crystal & space group & system & theory & remark & result & observed \\
\hline
Fe$_{4}$Pt$_{4}$Ni & I4/mmm & under an applied pressure of 16 GPa & HSE12 & - & magnetic moment per atom 1.7 μB/atom & - \\
CrMnNi$_{6}$ & P4/mmm & - & PET-OMat-S (machine-learned potential) & - & mean atomic volume 11 Å³ per atom & - \\
BaCaAg2As2 & P-3m1 & -0.75% uniaxial strain along [11-20] & evGW0@r²SCAN & - & calculated lowest direct band-gap energy E$_{dir}$ 0.321 eV & - \\
NbCoCu$_{4}$ & F$\bar{4}$3m & -3% biaxial strain parallel to (001) & HSE06 & - & mean atomic volume 12 Å³ per atom & - \\
Sr$_{2}$ScO$_{3}$F & P4/nmm & - & PBEsol & - & harmonic mean of the directional hole effective masses 1.700 m₀ & - \\
HfTi3C2N2 & Pmmm & - & LDA & doubtful: it includes the strain energy of another functional's geometry & enthalpy of formation -1.6 eV/atom & - \\
ordered InP$_{0.2}$As$_{0.8}$ & Imm2 & - & r²SCAN & - & mean atomic volume 28 Å³ per atom & - \\
Co$_{4}$Ni$_{3}$ & Cm & - & PBEsol & - & calculated band-gap energy 0.0 eV & - \\
BeCu$_{2}$SiTe$_{4}$ & I$\bar{4}$2m & - & MACE-MPA-0 (machine-learned potential) & - & shear modulus (VRH average) 24.53 GPa; VRH Young's modulus 64.05 GPa; single-crystal elastic constant C11 77.85 GPa; single-crystal elastic constant C12 43.99 GPa; single-crystal elastic constant C13 42.83 GPa; single-crystal elastic constant C33 78.99 GPa & - \\
Pt$_{10}$FeNi & P2/m & - & PBEsol+DMFT & not the ground state & largest long-lived d-shell local moment in the paramagnetic state 2.920 μB; largest instantaneous d-electron local moment 3.046 μB & - \\
LiCN & Pmmn & - & LDA & - & shear modulus (VRH average) 25.58 GPa; VRH Young's modulus 63.13 GPa; polycrystalline Poisson's ratio ν (Hill average) 0.234; longitudinal wave velocity of the polycrystalline aggregate 6.552 km/s; aggregate shear-wave velocity V$_{S}$ 3.862 km/s & - \\
Ti$_{8}$Al$_{4}$CN$_{3}$ & P$\bar{3}$m1 & -2% [1$\bar{1}$00] uniaxial strain & PBEsol & - & calculated band-gap energy 0.0 eV & - \\
ScInTe$_{2}$ & P$\bar{3}$m1 & - & PBEsol & - & single-crystal elastic constant C13 25.72 GPa; single-crystal elastic constant C33 68.34 GPa; single-crystal elastic constant C44 23.78 GPa; polycrystalline Poisson's ratio ν (Hill average) 0.272; longitudinal wave velocity of the polycrystalline aggregate 3.290 km/s; aggregate shear-wave velocity V$_{S}$ 1.842 km/s & - \\
La$_{2}$CuP$_{2}$O & C2/m & -0.5% biaxial strain parallel to (001) & r²SCAN & - & d$_{max}$ from P to its first coordination shell 2.320 Å; out-of-plane strain ε$_{⊥}$ for the (001) orientation 0.397 % & - \\
FeNi8Au2 & C2/m & - & MACE-MPA-0 (machine-learned potential) & - & enthalpy of formation 0.0 eV/atom & - \\
RuPt$_{4}$Ni$_{3}$ & I4/mmm & - & r²SCAN & - & single-crystal elastic constant C13 173.9 GPa; single-crystal elastic constant C33 317.7 GPa; single-crystal elastic constant C44 128.4 GPa; largest single-site spin moment (m$_{max}$) 1.190 μB; polycrystalline Poisson's ratio ν (Hill average) 0.307; longitudinal wave velocity of the polycrystalline aggregate 4.652 km/s & - \\
ZrMoWO$_{8}$ & Cm & under an applied pressure of 6 GPa & PBEsol & - & mean atomic volume 13 Å³ per atom & - \\
BeCu$_{2}$SiS$_{4}$ & I$\bar{4}$2m & - & HLE17 & - & calculated band-gap energy 2.3 eV & - \\
Sc$_{3}$Rh$_{2}$Pt & P4/mmm & -1% biaxial strain parallel to (001) & PBEsol+DMFT & - & largest long-lived d-shell local moment in the paramagnetic state 0.060 μB; largest instantaneous d-electron local moment 1.178 μB; quasiparticle mass enhancement 1/Z 1.036 & - \\
gallium sesquisulfide & Cm & +1.6% [001] uniaxial strain & PBEsol & - & strain energy 0.475 meV/atom; uniaxial tensile stress (negative in compression) 0.535 GPa & - \\
MoSe2 & P-6m2 & at 0.5 GPa & rev-vdW-DF2 & - & strong-absorption edge at α = 10 × 10⁴ cm⁻¹ 1.706 eV; optical reflectivity at a wavelength of 589 nm 46.70 %; index of refraction at 589 nm 4.922; extinction coefficient at 589 nm 1.367; index of refraction at 193 nm 1.130; extinction coefficient at 193 nm 1.841 & MoSe2 (2H, P63/mmc) at ambient pressure: refractive index = 4.93 (at 590 nm, Kramers-Kronig reflectivity) \\
ZrAg2Ga & Fm-3m & - & HSEsol & - & calculated band-gap energy 0.0 eV & - \\
MnFe & P4/mmm & - & LDA & doubtful: it includes the strain energy of another functional's geometry & total energy with respect to the CuPt structure type -17.52 meV/atom & - \\
In2GaBP4 & I-42m & - & PBEsol & - & shear modulus (VRH average) 47.87 GPa; VRH Young's modulus 121.3 GPa; single-crystal elastic constant C11 126.7 GPa; single-crystal elastic constant C12 62.46 GPa; single-crystal elastic constant C13 65.60 GPa & - \\